First-principles data

Task: estimate the r2SCAN+rVV10 result for a single Ti adatom on Cu(111) under 3% of biaxial compression (remark: this method missed its lab check on metal adatoms).
Answer: ΔE_ads from the free atom (negative = exothermic) -3.387 eV

Q: What does r2SCAN+rVV10 give for a single W adatom on Ru(0001) with 0.25 ML Ir substituted into the top layer (remark: this method missed its lab check on metal adatoms; the program warned about an electronic state; the added element's arrangement is assumed)?
A: The ΔE_ads from the free atom (negative = exothermic) is -6.752 eV.

Task: estimate the RPBE result for a single Ta adatom on Rh(100) (remark: the same calculation in r2SCAN+rVV10 missed its lab check on metal adatoms; the adatom is metastable, as it's lower once it enters or rearranges the surface).
Answer: ΔE_ads from the free atom (negative = exothermic) -7.929 eV

Task: estimate the r2SCAN+rVV10 result for an adsorbed Ni monomer on compressively strained Pt(111) (1.5%, biaxial) (remark: this method missed its lab check on metal adatoms; the program warned about an electronic state).
Answer: ΔE_ads from the free atom (negative = exothermic) -4.137 eV

Q: What does r2SCAN+rVV10 give for an individual Ni atom on the (110) surface of Al (remark: this method missed its lab check on metal adatoms; the adatom is metastable, as it's lower once it enters or rearranges the surface)?
A: The ΔE_ads from the free atom (negative = exothermic) is -5.167 eV.

Q: What does PBEsol give for a single indium adatom on a bare GaN(10-10) surface (remark: the same calculation in r2SCAN+rVV10 missed its lab check on metal adatoms)?
A: The ΔE_ads from the free atom (negative = exothermic) is -2.144 eV.

Task: estimate the r2SCAN+rVV10 result for a single silicon adatom supported on monolayer PtSe2 in the 1T phase (remark: not checked against measurements; the adatom is metastable, as it's lower once it enters or rearranges the surface).
Answer: ΔE_ads from the free atom (negative = exothermic) -2.697 eV

Q: What does HSE06+D3(BJ)//r2SCAN+rVV10 give for a single gallium adatom on a bare InP(110) surface (remark: the same calculation in r2SCAN+rVV10 missed its lab check on metal adatoms)?
A: The ΔE_ads from the free atom (negative = exothermic) is -2.040 eV.

Q: What does r2SCAN+rVV10 give for a single Ga atom adsorbed on the distorted bare (100) surface of cubic TaN (remark: this method missed its lab check on metal adatoms; the slab's magnetism may be an artefact; a soft, vacancy-free slab, unlike the real crystal)?
A: The ΔE_ads from the free atom (negative = exothermic) is -2.829 eV.

Task: estimate the RPBE result for a single Cu adatom on V(110) (remark: the same calculation in r2SCAN+rVV10 missed its lab check on metal adatoms; the slab's magnetism may be an artefact).
Answer: ΔE_ads from the free atom (negative = exothermic) -3.141 eV

Task: estimate the r2SCAN+rVV10 result for a single W adatom on Mo(110) with Pb in a quarter of its top layer (remark: this method missed its lab check on metal adatoms; the adatom is metastable, as it's lower once it enters or rearranges the surface; the added element's arrangement is assumed).
Answer: ΔE_ads from the free atom (negative = exothermic) -5.543 eV

Q: What does r2SCAN+rVV10 give for a single magnesium adatom on a bare NiAl(110) surface (remark: this method missed its lab check on metal adatoms)?
A: The ΔE_ads from the free atom (negative = exothermic) is -2.050 eV.

Task: estimate the PBEsol result for an individual Y atom on the (110) surface of W (remark: the same calculation in r2SCAN+rVV10 missed its lab check on metal adatoms).
Answer: ΔE_ads from the free atom (negative = exothermic) -5.682 eV

Task: estimate the r2SCAN+rVV10 result for S/NiSi(010) (single adatom, clean surface, Pnma setting with b shortest) (remark: not checked against measurements; probably depends on the cell's size; the thin slab distorts; the surface is metastable, as it has a lower form).
Answer: ΔE_ads from the free atom (negative = exothermic) -5.287 eV

Q: What does PBEsol give for a single Y adatom on Zn(0001) (remark: the same calculation in r2SCAN+rVV10 missed its lab check on metal adatoms)?
A: The ΔE_ads from the free atom (negative = exothermic) is -3.437 eV.

Q: What does RPBE give for a single Co adatom on Au(111) under 1.5% of biaxial tension (remark: the same calculation in r2SCAN+rVV10 missed its lab check on metal adatoms)?
A: The ΔE_ads from the free atom (negative = exothermic) is -2.430 eV.